Calculated properties

With HSE06, we obtain for CrAsO4 (chromium arsenate) (space group I4_1md) a net magnetic moment of 0.00 μB/atom.